Si2H6 adsorbed on fluorinated bixbyite In2O3(111), with 3.4 bridging F per nm², coverage 0.56 per nm², intact
functional: r2SCAN+rVV10
remark: at best metastable, as a reacted form is lower in r2SCAN+rVV10; a bond of the surface opens
length of the shortest adsorbate-to-surface Si-F bond: 1.81 Å
maximum change in Si–Si bond length upon adsorption: 0.074 Å
largest change in Si–H bond distance upon adsorption: 0.050 Å